Simulation summary

With B3LYP-D4/C-PCM with no outer waters, we obtain for aqueous-phase [MnCl3(H2O)3] (octahedral coordination, spin multiplicity 5) a d_min(Mn–Cl) of 2.270 Å, a maximum bond length r_max(Mn–Cl) of 2.286 Å, a minimum Mn–O(H2O) bond distance of 2.094 Å and a greatest manganese–oxygen bond length to an aqua ligand of 2.286 Å.
With ωB97X-D3(BJ), we obtain for the gas-phase reaction between SiH2Cl2 and CH3 yielding SiH2Cl and CH3Cl by abstraction a S(TS) − S(separated reactants) at 298 K and 1 bar on the doublet spin surface of -102.4 J/(mol K) and a zero-point energy correction to the activation enthalpy from separated reactants (doublet pathway) of 9.6 kJ/mol.
Calculations on the reaction [CH3O3S]* + HfCl4 → Cl* + [CH3O3S]HfCl3 at a full inhibitor layer of methanesulfonic acid (bound by MeSO3H + OH* → CH3SO3* + H2O; 3.4 per nm²), less one molecule per cell, on amorphous SiO2 with 4.1 OH/nm² (1.45 nm² supercell) with r2SCAN+rVV10 (remark: not checked against measurements; an unconfirmed saddle; one patch of a glass that a learned potential made; the slab has a lower form) yield a TS energy relative to separated reactants of -0.24 eV and a surface reaction barrier starting from the adsorbed state of 1.00 eV.
Calculations on the reaction O-H* + Hf(NMe2)4 → O-Hf(NMe2)3* + HNMe2 (Hf(NMe2)4 = tetrakis(dimethylamido)hafnium) at a full inhibitor layer of butylphosphonic acid (bound by BuPO3H2 + OH* → PC4H10O3* + H2O; 3.4 per nm²) on amorphous TiO2 with 4.1 OH/nm² (A = 1.46 nm², P = 10 Pa) with transition-state theory on HSE06-D3(BJ)//r2SCAN+rVV10 (remark: not checked against measurements; from a constrained structure, not a true saddle; one patch of a glass that a learned potential made; the final products' energy is unknown; with estimated vibrations) yield a log10 of the site-normalised net rate (s⁻¹) at 150 °C, parallel reactions not considered of -72.2, a log10 of the site-normalised net rate (s⁻¹) at 250 °C, parallel reactions not considered of -59.6 and a log10 of the site-normalised net rate (s⁻¹) at 350 °C, parallel reactions not considered of -51.0.